Calculated properties

Compound, Functional, Remark, Result
PtSeS/PtTeS vdW heterojunction, HSE06 with r2SCAN's spin-orbit shift, -, calculated energy gap of PtTeS 1.23 eV; calculated energy gap of PtSeS 2.11 eV
BiI3/Sb2Te3 vdW heterojunction, HSE06 with r2SCAN's spin-orbit shift, -, calculated energy gap of Sb2Te3 0.718 eV; calculated energy gap of BiI3 2.16 eV
HfSSe/HfSeS vdW heterojunction, HSE06 with r2SCAN's spin-orbit shift, -, calculated energy gap of HfSeS 1.41 eV; calculated energy gap of HfSSe 1.41 eV
HfNCl on BiOBr, HSE06 with r2SCAN's spin-orbit shift, -, calculated energy gap of BiOBr 3.08 eV; calculated energy gap of HfNCl 3.37 eV
MoTeSe/WS2 vdW heterojunction, HSE06 with r2SCAN's spin-orbit shift, -, calculated energy gap of WS2 2.04 eV; calculated energy gap of MoTeSe 1.59 eV
PtSeS/WS2 vdW heterojunction, HSE06 with r2SCAN's spin-orbit shift, -, calculated energy gap of WS2 2.04 eV; calculated energy gap of PtSeS 2.11 eV
PtTe2 on PdS2, HSE06 with r2SCAN's spin-orbit shift, -, calculated energy gap of PdS2 2.21 eV; calculated energy gap of PtTe2 0.646 eV
MoO3/HfNCl vdW heterojunction, HSE06 with r2SCAN's spin-orbit shift, "unreliable, as it has next to no gap", calculated energy gap of HfNCl 3.37 eV; calculated energy gap of MoO3 3.04 eV